DFT results

compound, space group, system, theory, remark, result
K2PbW2O8, "R-3m, No. 166", -, G0W0+BSE, -, binding energy of the lowest direct exciton 1.066 eV; energy of the lowest bright exciton 4.678 eV; refractive index at 589 nm with excitons 1.963
LaPtPdAl2, P4/nmm, -, HSE, -, density of states within about 0.4 eV of the Fermi level 0.566 states/eV per atom
IrCo4 (110) surface, "I4/m, No. 87", 7.9 Å film, PBEsol+SOC, doubtful: it includes the strain energy of another functional's geometry, surface energy 2.93 J/m2
stannite Cu2ZnGeS4, "I-42m, No. 121", "Ir_Cu, 1 in 8", GGA-PBEsol, -, substitution energy 2.54 eV
ZnWF6, "R-3, No. 148", "neutral V_W, 32-atom cell", HSE, -, density of states within about 0.4 eV of the Fermi level 0.267 states/eV per atom
Na2NiH4, "I4/mmm, No. 139", "neutral Li_i, 35-atom cell, from the pure elements", mBEEF, doubtful: it includes the strain energy of another functional's geometry, formation energy 1.37 eV
ZnGa2SiAs4, I-42m, -, DFT-LDA, -, volume 21.5 Å³/atom
MgTe, "R-3m, No. 166", "neutral V_Te, 28-atom cell, Mg-rich", r²SCAN+D3(BJ), -, formation energy 1.76 eV
Ti3Zn2O (001) surface, "P4132, No. 213", 8.4 Å film, WC, -, density of states within about 0.2 eV of the Fermi level 0.883 states/eV per atom
YbNi4P2 (001) surface, "P42/mnm, No. 136", 7.1 Å film, r²SCAN, -, work function 4.17 eV
La3Ag5Zn6, "C2/m, No. 12", "neutral C_i, 28-atom cell", r²SCAN+D3(BJ)-ATM, -, density of states within about 0.4 eV of the Fermi level 0.489 states/eV per atom
V6MoFe, Pm-3, -, DFT-LDA, -, density of states within about 0.4 eV of the Fermi level 1.125 states/eV per atom
CdCl2-type MgCl2, -, "free-standing 2D crystal, 1 layer", HLE16, doubtful, hole mass (harmonic mean over directions) 1.486 m_e
ZrTi3Ru2, "P4/mmm, No. 123", "W_Ti (13-fold site), 1 in 12", HSE, doubtful: it includes the strain energy of another functional's geometry, substitution energy 1.01 eV
RbBr2Cl, Cm, -, DFT-LDA, doubtful: it includes the strain energy of another functional's geometry, formation energy -1.24 eV/atom
Sr5Ca3Si4, "Pm, No. 6", "neutral V_Sr (site 1 of 5), 24-atom cell", DFT-LDA, "doubtful: the moment doesn't fit the electron count, so bands are partly filled on this k-mesh", calculated widest gap near the Fermi level 0.508 eV; calculated gap between filled and empty levels 0.000 eV